At the PBEsol level, a Zn dopant on a Cr site in a sheet of CrPS3Te (site fraction 1/6) shows a net μ_spin per cell of 14 μB and a largest single-site spin moment (m_max) of 2.704 μB.
According to r2SCAN, a Co dopant on a Si site in BaZnAlSi2 [I-4m2] (25% Co doping) has a density of states within about 0.4 eV of the Fermi energy of 0.428 states/eV per atom.
At the SCAN+rVV10 level, W substituting for Nb (next to 4 C and 2 N) in Ti3NbC2N2 [Pm] (1 in 4) shows a density of states within about 0.4 eV of the Fermi energy of 0.342 states/eV per atom.
At the optB88-vdW level, an As dopant on a S site in 2H-niobium disulfide (site fraction 1/16) (remark: doubtful: the cells may differ in a second way, such as a distortion that only some of them made, so their differences needn't come from the stated change) shows a density of states within about 0.4 eV of the Fermi energy of 0.628 states/eV per atom.
According to r2SCAN, ordered Ba0.5Sr0.5AuSn [Imm2] (remark: doubtful: it includes the strain energy of another functional's geometry) has a formation energy from the elements of -0.74 eV per atom.
According to PBEsol, the (110) LaZn4 surface [Cmcm] (film 5.3 angstroms in thickness) has a γ_surf of 1.05 J/m2.
According to HISS, a (110) film of BaInTaO5 (about 11 Å thick (on the ordered crystal's own axes), with Ca for the outermost Ba) has a calculated energy gap of 5.02 eV.
At the HSE06 level, the neutral O vacancy (site 5 of 5) in gamma-lead tetragermanate (28-atom cell, μi = μi(pure element)) (remark: doubtful: it includes the strain energy of another functional's geometry) shows an E_f of 3.93 eV.
At the r2SCAN+D3(BJ) level, Li2PdBr6 [P-31m] shows a calculated direct gap Eg,dir of 1.364 eV.
At the PBEsol level, a neutral Al vacancy (site 4 of 4) in CdAl4P4Se [R3m] (40-atom cell) shows a net μ_spin per cell of 1 μB and a largest single-site spin moment (m_max) of 0.147 μB.
According to BEEF-vdW, a W dopant on a Ta site in Ta2Co [I4/mcm] (site fraction 1/16) has a density of states within about 0.4 eV of the Fermi energy of 0.942 states/eV per atom.
According to r2SCAN+SOC, a Ge dopant on a Si site (4-fold site) in La2Pt4InSi3 [C222] (site fraction 1/9) has a density of states within about 0.4 eV of the Fermi energy of 0.472 states/eV per atom.
According to r2SCAN+D3(BJ), Mg3InO [Pm-3m] has a calculated energy gap of 0.00 eV.
According to HSE06, the (101) YRhPO surface [P4/nmm] (film 10.5 angstroms in thickness) has a density of states within about 0.2 eV of the Fermi energy of 0.070 states/eV per atom.
According to vdW-DF2, the (100) V9Ir surface [C2/m] (film 18.0 angstroms in thickness) has a vacuum work function of 3.52 eV.
At the HISS level, a Mn dopant on a Pd site in Pd2In3 [P-3m1] (site fraction 1/12) shows a net μ_spin per cell of 4.436 μB and a largest single-site spin moment (m_max) of 4.532 μB.